First-principles data

We ran PBEsol on HSE06 geometries on the complex formed by the Li interstitial and a N atom occupying an O lattice site in wurtzite zinc oxide (charge +1, spin 1/2, about Cs symmetry, nucleus: Zn with 3 O at 1.97 to 2.00 Å and 1 N at 1.98 Å, 1.98 Å from the atom with the most spin) and found that its ⁶⁷Zn quadrupolar coupling constant CQ is 10.5 MHz and its Voronoi spin population of the atom is 0.042 electrons.
We ran r2SCAN on HSE06 geometries on the complex formed by a Zn atom occupying a Ga lattice site and a N atom occupying an O lattice site in monoclinic gallium(III) oxide (charge +3, spin 1/2, on the Ga site with 4 O at a mean 1.84 Å and the O site with 3 Ga at a mean 1.91 Å, about Cs symmetry, nucleus: Zn with 3 O at 1.85 to 1.92 Å, part of the defect, 2.35 Å from the atom with the most spin) and found that its ⁶⁷Zn quadrupolar coupling constant CQ is 57.5 MHz and its Voronoi spin population of the atom is 0.022 electrons.
We ran DFT-HSE06 on Al on Ga's site next to Zn on Ga's site in wurtzite GaN [P63mc] (charge 0, spin 1/2, about C1 symmetry, nucleus: Zn with 4 N at 1.98 to 2.24 Å, part of the defect, 2.24 Å from the atom with the most spin) and found that its ⁶⁷Zn quadrupolar coupling constant CQ is 50.2 MHz, its ηQ is 0.01, its Voronoi spin population of the atom is 0.036 electrons, its PAW-sphere s spin population of the atom is -0.011 electrons, its PAW-sphere p spin population of the atom is 0.012 electrons and its d-orbital spin population in the atom's PAW sphere is 0.036 electrons.
We ran r2SCAN on HSE06 geometries on a Co atom occupying a Ga lattice site in InGaZnO₄ (IGZO) [No. 10] (Ga and Zn ordered in rows, charge -1, spin 3/2, about Cs symmetry, nucleus: Zn with 4 O at 1.94 to 2.01 Å, 3.31 Å from the atom with the most spin, mean of 2 alike) (remark: the sign means little, as η is near 1) and found that its ⁶⁷Zn quadrupolar coupling constant CQ is -7.84 MHz.